Calculated properties

1. cubic RuAl in Pm-3m, Cu_Ru-C_i pair, CsCl structure type, 108-site supercell model, r = 2.25 Å, 4 common host neighbors, C next to 2 Al and 3 Ru: r2SCAN excess relaxation volume of the pair over the two separated defects combined 1.0 Å^3, largest shift in position of any host atom 0.44 Å, net Bader charge of copper -0.42 e, minimum Cu-Al distance 2.63 Å, offset Δr(Cu) from the lattice site 0.02 Å, net Bader charge of carbon -1.52 e
2. Al in Fm-3m, Mn-Ti pair (Mn on Al's site and Ti on Al's site), 108-site supercell, 3.92 Å apart, on lattice sites 3.99 Å apart, sharing 4 host neighbours: r2SCAN excess relaxation volume of the pair over the two separated defects combined 0.5 Å^3, largest shift in position of any host atom 0.05 Å, net Bader charge of manganese -0.32 e, minimum Mn-Al distance 2.77 Å, offset Δr(Mn) from the lattice site 0.04 Å, net Bader charge of titanium 0.91 e
3. cubic Mo in Im-3m, substitutional Si-Cl pair (both on Mo sites), 108-site supercell, r = 4.79 Å, lattice-site spacing 4.46 Å, no neighbours of the host in common: r2SCAN excess relaxation volume of the pair over the two separated defects combined -0.1 Å^3, largest shift in position of any host atom 0.09 Å, net Bader charge of silicon -0.54 e, minimum Si-Mo distance 2.73 Å, offset Δr(Si) from the lattice site 0.00 Å, net Bader charge of chlorine -0.79 e
4. hexagonal Ru in P6_3/mmc, interstitial-interstitial H–N complex, 3.51 Å pair in a 96-site cell, first shells of 6 Ru for H and 6 Ru for N, 1 host atom common to both: r2SCAN excess relaxation volume of the pair over the two separated defects combined 0.0 Å^3, largest shift in position of any host atom 0.13 Å, net Bader charge of hydrogen -0.20 e, minimum H-Ru distance 1.90 Å, net Bader charge of nitrogen -1.09 e, minimum N-Ru distance 2.00 Å